Calculated properties

amorphous phase of In-Ga-Zn-O with 2:3:1 cation stoichiometry, Zn atom (bonded to 4 O; 2.28 Å from the defect) at interstitial H (charge -1; as H on metal; nearest metals Zn at 1.6 Å, Ga at 1.9 Å, Zn at 2.3 Å, Ga at 2.8 Å and Ga at 3.0 Å) | DFT-r2SCAN (remark: not checked against measurements; a learned potential made the glass; usually not the lowest form at this charge; without the cell's charged background, about 0.2 eV higher per unit of positive charge; with the core hole its sign may differ) | initial-state contribution to the Zn 1s binding energy shift from the average over Zn atoms in the defect-free film -0.09 eV | initial-state chemical shift of the Zn 1s XPS binding energy from the same atom's defect-free value -0.03 eV
sphalerite ZnSe, silicon in an interstitial position | DFT-HSE06 | shortest Si–Zn bond length, q = +2 2.65 Å | shortest Si–Se bond length, q = +1 2.37 Å | shortest Si–Se bond length, q = 0 2.18 Å
cubic BN, nitrogen interstitial, in its lowest form at each charge | DFT-HSE06 (remark: not checked against measurements) | formation energy relative to the unstrained crystal at -1.5% hydrostatic volume strain, charge +1, Fermi energy at the valence band edge 396 meV | formation energy relative to the unstrained crystal at +1.5% hydrostatic volume strain, charge +1, Fermi energy at the valence band edge -385 meV | formation energy relative to the unstrained crystal at -2% biaxial strain in the (001) plane, most stable orientation, defect charge +1, Fermi energy at the valence band edge 480 meV | formation energy relative to the unstrained crystal at +2% biaxial strain in the (001) plane, most stable orientation, defect charge +1, Fermi energy at the valence band edge -815 meV | change in defect formation energy at -1% strain under uniaxial stress along [110] for charge state +1, most favorable orientation, Fermi level at the VBM 147 meV | change in defect formation energy at +1% strain under uniaxial stress along [110] for charge state +1, most favorable orientation, Fermi level at the VBM -212 meV
O interstitial at the a-SiO2/a-InGaZnO4 interface, structural model 2, 1.1 Å into the amorphous InGaZnO4 from interface 2, bonded to 2 In + 1 Zn at charge +2, bonded to 2 In + 1 Zn at charge -2 | DFT-r2SCAN (remark: one site in one model; a metastable level in HSE06; the glass itself may hold the carrier; the defect moves or rebonds away from this site; not converged with the cell's size; the same calculation in HSE06 missed its lab check) | Et − Ev (0/-1), a-InGaZnO4 1.46 eV
H interstitial near the Si(110) interface with SiO2, 0.1 Å into the Si from interface 2, bonded to 2 Si at charge +1, bonded to 1 Si at charge -1 | HISS (remark: one site in one model; its depth differs with its charge; the same calculation in HSE06 missed its lab check) | effective correlation energy U_eff at charge state 0 -0.34 eV
gaseous Et2S2⁻, doublet, anion of: diethyl disulfide | ωB97X-D3(BJ) | zero-point energy EZP 3.630 eV
Ge(100)-(2×1), with one H on each dimer atom, band of the Ge-H stretch of GeH bonded to three Ge (4 modes per cell) at the reacting site after the step Ge-H* + Hf(NEtMe)4 → Ge-Hf(NEtMe)3* + HNEtMe, 1.3 nm² cell | DFT-PBEsol (remark: not checked against measurements; the product may have lower forms) | infrared band strength per cell for out-of-plane polarisation 69 km/mol
pseudomorphic Zn on Au(110) | rev-vdW-DF2 (remark: the same calculation in r2SCAN+rVV10 missed its lab check on wetting; two layers have merged into one denser, buckled layer) | formation energy per atom of monolayer 3 relative to the unstrained bulk metal -0.19 eV | energy to add 2 monolayers together from the unstrained bulk metal, per cell with one atom in each -0.38 eV
otherwise H-terminated Si(001)-2×1, band of the symmetric Si-H stretch of SiH2 bonded to two Si (one mode per cell) at the reacting site after the step Si2H6(g) → Si2H5* + H* (at the two atoms of one dimer (bare Si and bare Si)), 2.4 nm² cell | r2SCAN+rVV10 (remark: the product may have lower forms) | average length of the stretching bonds 1.491 Å | k∥ (Cartesian, interatomic, along the bond) 16.1 eV/Å²
the gas-phase addition MoO2Br2 + NH3 → Mo(NH2O)(OH)Br2 | r2SCAN-D4 on a saddle from the learned potential OrbMol-v2 (remark: not checked against measurements; DFT didn't confirm this saddle) | electronic energy of the singlet transition state relative to the separated reactants 331.8 kJ/mol
Ru(CH2CHCH2)2(cod) adsorbed on Ru(0001), cod: 1,5-cyclooctadiene | r2SCAN+rVV10//rev-vdW-DF2 (remark: the same calculation in rev-vdW-DF2 missed its lab check) | adsorption energy (negative values indicate binding) -1.88 eV | formation energy with Ru(s), CH4(g) and H2(g) as reference states 14.36 eV
F on O's site in amorphous In-Zn oxide (In:Zn = 5:1), at an O site originally bonded to In at 2.06 Å, In at 2.13 Å, In at 2.24 Å, Fermi level at the conduction band minimum, against ½F2 and ½O2 | HISS (remark: a learned potential made the glass; not checked against measurements; one site in one model) | charged-state formation energy (q = +1) -1.57 eV | charged-state formation energy (q = -1) 1.26 eV
HfSi (Pnma), stoichiometric crystal | PBEsol + transition-state theory with r2SCAN vibrations (remark: the same calculation in r2SCAN missed its lab check on diffusion in compounds; a lower path may exist) | local Arrhenius slope at 300 °C, as an activation energy, of the net-transport (not tracer) diffusivity of Si in the b direction 3.21 eV | log₁₀ of the b-axis Si diffusivity for net mass transport (not the tracer diffusivity) in cm²/s at 100 °C -45.0 | log₁₀ of the b-axis Si diffusivity for net mass transport (not the tracer diffusivity) in cm²/s at 300 °C -29.9 | log₁₀ of the b-axis Si diffusivity for net mass transport (not the tracer diffusivity) in cm²/s at 400 °C -25.7
reaction Hacac* → acac* + H* on Al/Ir-terminated IrAl(110), Hacac: acetylacetone (enol), acac: acetylacetonate | RPBE//rev-vdW-DF2 (remark: the reactant is unbound in this method, so this means little) | activation energy from the adsorbed reactant 0.46 eV
SiH2(NHtBu)2 adsorbed on Mo(110), with half a layer of O in threefold hollows (2×1), coverage 0.55 per nm², intact | rev-vdW-DF2 (remark: at best metastable, as a reacted form is lower in r2SCAN+rVV10) | shortest adsorbate–surface H–Mo distance 1.94 Å
180° domain wall on (110) in ferroelectric orthorhombic Pca2_1 Hf0.5Zr0.5O2 with La substituted for Hf at the wall, with the tetragonal pattern reversed and the polar layers in register, cations ordered in planes that alternate along c, charge -1, defect at (0, 0, 0) of the non-polar parent's cell, one defect per 74 Å² of wall, wall moving with oxygen crossing the cation plane | HSE06 on r2SCAN+rVV10 geometries (remark: not checked against measurements; depends on the cell's width) | domain-wall propagation barrier in the absence of the defect, at equal wall area 0.283 eV
wurtzite AlN (P63mc), oxygen replacing nitrogen neighboring a nitrogen monovacancy, charge -2 | DFT-r2SCAN | Bader partial charge q on one aluminum atom lying 1.1 Å from the defect center 1.62 e | Bader partial charge q on one aluminum atom lying 1.7 Å from the defect center 2.36 e | q_Bader(Al) averaged over 2 atoms 2.4 Å from the defect center 1.23 e | q_Bader(N) averaged over 2 atoms 2.8 Å from the defect center -2.43 e | q_Bader(Al) averaged over 2 atoms 2.9 Å from the defect center 2.41 e | Bader partial charge q on one aluminum atom lying 3.4 Å from the defect center 1.24 e
HF/m-HfO2(-111) at a coverage of 3.1 HF per nm², starting from the clean surface, 1.31 nm² cell | r2SCAN+rVV10 (remark: a rebuilt layer, which a real surface needn't reach; from a provisional projection) | back-bond strength as mean ICOHP before modification, Hf–O bonds that stay intact at surface Hf bonding to 1 added F -4.84 eV | back-bond strength as mean ICOHP after modification, intact Hf–O bonds of surface Hf bonded to 1 added F -4.33 eV
CCHCO(a) → CHC(a) + CO(a) on the cobalt (0001) surface | RPBE//rev-vdW-DF2 | activation energy from the adsorbed reactant 0.48 eV
Ag(H2O)5+ + C6H5N3 = Ag(C6H5N3)(H2O)3+ + 2 H2O (in water), ligand, in any protonation state: benzotriazole | ωB97M-V/SMD//B3LYP-D4 with no outer waters (remark: this method missed its lab check; the method's mean absolute error on like measurements is 8.1 log units; a structure keeps a stray imaginary mode) | log K for binding at 25 °C -1.0 | standard Gibbs free energy of reaction at 25 °C 5.6 kJ/mol
amorphous InGaZnO4 cooled from the melt at 3 K/ps, Ga atom (bonded to 5 O at 1.83 to 2.21 Å), defect-free, quenched sample 1 | HSE06 on r2SCAN geometries (remark: such values missed their lab check; a learned potential made the glass) | ⁷¹Ga quadrupolar coupling constant C_Q -13.7 MHz
the gas-phase oxidative addition Ru(dmbd)(CO)2 + SiH4 → RuH(SiH3)(dmbd)(CO)2, dmbd: 2,3-dimethylbutadiene | r2SCAN-D4//ωB97X-D3(BJ) (remark: the same calculation in ωB97M-V missed its lab check on transition metals' reaction enthalpies; the bond is only partly broken in the product) | H(products) − H(reactants) at 298 K -106.3 kJ/mol
H at the Σ3 (112)[1-10] symmetric tilt grain boundary in bcc W, one solute atom per 0.74 nm² | DFT-r2SCAN (remark: not checked against measurements) | energy change on moving the solute from an interstitial site in bulk W to its most stable site on either fracture surface -2.01 eV
clean Pt(111) surface versus an a-HfO2 surface with 6.7 OH groups per nm², initial uptake of tetrakis(dimethylamido)hafnium after the inhibitor bis(dimethylamino)dimethylsilane (100 Pa; a full layer wherever it stays), precursor at 10 Pa | transition-state theory on r2SCAN+rVV10 (no better than guessing on published processes) (remark: this method missed its lab check on sticking probabilities; first steps on ideal surfaces, not a film's selectivity; one patch of a glass that a learned potential made; the limits are for a further step that takes 1 s or no time; this approach missed its lab check on selectivity; uptake on HfO2 is rough; uptake on Pt(111) may be too high) | lower bound on the base-10 logarithm of the uptake rate on Pt(111) relative to HfO2 at 150 °C 10.1 | lower bound on the base-10 logarithm of the uptake rate on Pt(111) relative to HfO2 at 250 °C 10.0 | lower bound on the base-10 logarithm of the uptake rate on Pt(111) relative to HfO2 at 350 °C 8.8 | upper end of the range of log10(rate on Pt(111) / rate on HfO2) for uptake at 150 °C 15.3 | upper end of the range of log10(rate on Pt(111) / rate on HfO2) for uptake at 250 °C 14.2 | upper end of the range of log10(rate on Pt(111) / rate on HfO2) for uptake at 350 °C 12.4
baddeleyite (ZrO2), iron replacing zirconium, charge -1, spin 5/2, about C1 symmetry, nucleus: Fe with 6 O at 1.96 to 2.34 Å, part of the defect and with the most spin | DFT-HSE06 (remark: transition-metal guests' couplings missed their lab check; the orbital term is left out, and may be large) | isotropic hyperfine constant a of iron-57 -21.2 MHz | axial component T of the ⁵⁷Fe hyperfine tensor (A∥ = a_iso + 2T) 0.11 MHz
glassy In2O3, O atom (bonded to 4 In; 3.82 Å from the defect) at an O vacancy (charge 0; the missing O was bonded to 4 In; nearest metals In at 2.0 Å, In at 2.0 Å, In at 2.4 Å, In at 2.7 Å and In at 4.0 Å) | HSE06 on r2SCAN geometries (remark: such values missed their lab check; a learned potential made the glass; it may ionize in a larger cell) | ¹⁷O quadrupole coupling C_Q (eQV_zz/h) -2.55 MHz
PdAl (P213), randomly distributed substitutional Al on Pd sites, 6.2 per 100 lattice sites, or 12% of the Pd sites | DFT-PBEsol | typical dNN(Pd–Pd) 2.96 Å | typical nearest-neighbor distance from Pd to Al 2.52 Å | typical dNN(Al–Al) 2.74 Å
aqueous cleavage of the In-O bond of In(OH)2(H2O)-OZn(OH)(H2O)2 (a cluster model of an oxide of In, Ga, Zn or Sn, such as IGZO or ITO) by HF with H3O⁺, 3 further explicit waters, etchant at 1 mol/L, its parts already together, an alternative to the lowest path found, a path on which the metal first binds the new group | ωB97M-V/SMD//B3LYP-D4 (remark: this method missed its lab check; the metal has fewer neighbors than in many solids, so may react far more easily than its film; the metal may hold too few waters; ωB97M-V's barriers on metals are below measured ones; forms with a further bridge, which can be much lower, were left out) | maximum Gibbs energy rise from the reactants or any minimum to a later transition state at 25 °C 47.5 kJ/mol
the reaction CH2CHCCH* → CH2CHCC* + H* on Al-terminated Al3Ta(110) | rev-vdW-DF2 (remark: this method missed its lab check) | activation energy from the adsorbed reactant 1.22 eV | transition-state energy relative to the gas-phase reactant -0.93 eV
gaseous Sn(NEtMe)4⁺, doublet, cation of: tetrakis(ethylmethylamido)tin | ωB97X-D3(BJ) | zero-point energy EZP 12.109 eV
acetylacetone (enol) adsorbed on bare cubic TaN(100), distorted, coverage 0.65 per nm², reacted: split into C5H7O (on Ta) and OH (on Ta), 1 C-O bond opened | r2SCAN+rVV10 (remark: this method missed its lab check; the thin slab distorts; the surface is metastable, as it has a lower form; other products may be lower) | adsorption energy with surface reaction, referenced to the gas-phase molecule (exothermic negative) -4.14 eV
4H-SiC (P63mc), Si on C's site next to a vacancy of C, 4H polytype, charge +2, C1 symmetry, local vibrational mode: the highest of 2, in a phonon gap | RPBE at r2SCAN's lattice (remark: its lab check passed, but had no case like this) | vibrational frequency in the harmonic approximation 654 cm⁻¹